Compound & Space group & System & Functional & Result \\
\hline
Ba$_2$Cu$_2$Se$_3$ & Pnma, no. 62 & - & DFT-r2SCAN & net magnetic moment 0.00 μB per atom \\
Ca$_3$CTe & C2/m, no. 12 & - & DFT-r2SCAN & volume 31.0 Å³ per atom \\
Sr$_2$Nb$_2$O$_5$ & P$\bar{1}$, no. 2 & - & DFT-r2SCAN & volume 14.8 Å³ per atom \\
CuGe$_3$ & P$\bar{3}$m1, no. 164 & - & DFT-r2SCAN & volume 19.8 Å³ per atom \\
KBa$_2$BiFe$_4$O$_{10}$ (10$\bar{1}$0) surface & P6$_3$mc, no. 186 & - & DFT-r2SCAN & surface energy 0.63 J/m² \\
NiCo3S4 & I-42m & - & r²SCAN+rVV10 & formation energy -0.45 eV per atom \\
LiMn$_2$Ga & P4/mmm, no. 123 & - & DFT-r2SCAN & formation energy -0.11 eV per atom \\
CoIr2 & P63mc & (10-10) surface & DFT-r2SCAN & surface energy 2.48 J/m² \\